compound	symmetry	case	theory	remark	result	measured
trigonal C3NTaWZr2	P3m1, trigonal	-	r²SCAN	-	formation energy -0.90 eV per atom	-
Bi2Sb3As3O12	P-1	-	HSE06	-	calculated band gap 3.65 eV	-
monoclinic Mo2Te3	C2/m, monoclinic	-	r2SCAN+rVV10	the magnetic order is undecided	net spin moment 0.02 Bohr magnetons per atom	-
orthorhombic Ga2O9Sn2Ti2	Pbcn, orthorhombic	-	r²SCAN	-	net spin moment 0.00 Bohr magnetons per atom	-
CsCuThSe3	Cmcm	-	HSE06	-	calculated E_g^dir 2.62 eV; calculated E_g (with SOC) 2.53 eV	-
tetragonal BaP2Si	I-42d, tetragonal	-	r²SCAN	-	theoretical density 3.82 g/cm^3; E_coh 4.22 eV per atom	-
orthorhombic AlS3Si2Zr3	Pmmn, orthorhombic	-	r²SCAN	-	area-weighted mean surface energy from the Wulff construction 0.84 J/m2; area fraction of the dominant facet family in the Wulff shape 58 %; degree of flatness of the equilibrium particle shape 3.01; Wulff shape elongation 1.03; ECS sphericity 0.75; E_f of a 5 nm nanoparticle -1.157 eV per atom	-
KMg4P3	P4/mmm	-	HSE06	-	calculated E_g^dir 2.21 eV	-
monoclinic Al20Li9Pt6Rh	C2/m, monoclinic	(223) slab	r2SCAN+rVV10	-	work function φ 3.75 eV	-
rhombohedral Ca4PdSe3	R-3m, rhombohedral	-	r2SCAN+rVV10	-	bulk modulus B_0 52 GPa	-
tetragonal yttrium oxytelluride	I4/mmm, tetragonal	-	r2SCAN+D4	-	theoretical density 5.90 g/cm^3; energy relative to competing phases -118 meV per atom	-
orthorhombic diiron trioxide	Imma, orthorhombic	element: O	r2SCAN+U	-	formation energy of a surface O vacancy 2.60 eV	-
NbNiSi	Pnma	(210) surface, no spin	r²SCAN	-	specific surface energy 2.35 J/m2	-
cubic CoCuHfSn	F-43m, cubic	-	r²SCAN	-	formation energy -0.21 eV per atom	-
tetragonal Cs3F16K3Mg5	I4mm, tetragonal	-	HSE06	-	calculated band gap 8.57 eV	-
Ra2ZnTeO6	R-3m	-	r²SCAN	-	net spin moment 0.00 Bohr magnetons per atom	-
cubic La3NSb	Pm-3m, cubic	-	r²SCAN	-	bulk modulus B_0 78 GPa	-
trigonal Cl8KNb3	P3m1, trigonal	-	HSE06	-	calculated band gap 1.69 eV	-
trigonal Mn9Rh2Te9	P-3, trigonal	-	r²SCAN	-	bulk modulus B_0 66 GPa	-
orthorhombic GeO6Sr3	Cmc2_1, orthorhombic	-	r2SCAN+rVV10	-	calculated band gap 3.15 eV	-
TiNbAl2	I4/mmm	(213) surface	r²SCAN	-	specific surface energy 2.14 J/m2	-
hexagonal ordered Mg0.8Cd0.2S	P6_3/mmc, hexagonal	-	r2SCAN+rVV10	-	bulk modulus B_0 82 GPa	-
orthorhombic Ba3MoO9Y2	Immm, orthorhombic	-	r²SCAN	-	atomic volume 15.5 A^3/atom	-
monoclinic AsCo4Ge3	Pm, monoclinic	-	r²SCAN	-	max. atomic moment 0.91 μB; magnetisation μ_0M 0.00 T; spin polarization ratio at the Fermi energy (absolute value) 0.00 %	-
rhombohedral In3O6Sc	R-3, rhombohedral	-	r2SCANh	-	formation energy -2.31 eV per atom	-
tetragonal CuGeHfSSi2Ta	P4/nmm, tetragonal	-	r²SCAN	-	rigidity modulus 95 GPa; Young's modulus of elasticity 237 GPa	-
orthorhombic AgCsPo3Th	Cmmm, orthorhombic	-	r2SCAN+rVV10	-	formation energy -0.95 eV per atom	-
double perovskite CaO6Sr2Te	-	(10-2) slab	r²SCAN	-	specific surface energy 1.31 J/m2	-
CuNiVO4	Imma	-	r2SCAN+rVV10	-	rigidity modulus 50 GPa; Young's modulus of elasticity 138 GPa	-
Mg4Zn3O7	Cmmm	-	HISS	-	calculated E_g (HISS) 4.78 eV; calculated smallest vertical gap relative to the band gap E_g, both from HISS 1.24 eV	-
cubic tungstia	Fd-3m, cubic	-	r²SCAN	-	net spin moment 0.00 Bohr magnetons per atom	-
3R-tungsten(IV) sulfide	R3m, rhombohedral	-	vdW-DF3-opt2	-	theoretical density 7.69 g/cm^3; energy relative to competing phases -903 meV per atom	density 7.73 g/cm³ (3R)